First-principles data

crystal	system	theory	remark	E<sub>B</sub>(Co 2p3/2) − E<sub>B</sub>(substrate Co 2p3/2) [eV]
bare Co(0001) slab	surface Co atom (bonded to 9 Co, and to C and Mo of the adsorbate; 0.1 Å above the adsorbate-free surface's top heavy atom; one of 3 alike) beside the adsorbed product of the step Mo(CO)6 → Mo(CO)5* + CO*, at a coverage of 1.19/nm²	RPBE ΔSCF on r²SCAN+rVV10 geometries	its lab check passed, but had no case like this; the product may have lower forms; about the mean of a spin-split line	-0.12